DFT results

Al on Zr's site near the interface of amorphous ZrO2 on amorphous Al2O3, 1.3 Å into the amorphous ZrO2 from interface 1, at a site bonded to 7 O | r2SCAN (remark: one site in one model; the glass itself may hold the carrier; involves a charge at which the stack's own anions bond to each other; not converged with the cell's size; the same calculation in HSE06 missed its lab check) | (+2/+1) charge transition level above the VBM of amorphous ZrO<sub>2</sub>: 0.28 eV | (+1/-1) charge transition level above the VBM of amorphous ZrO<sub>2</sub>: 0.89 eV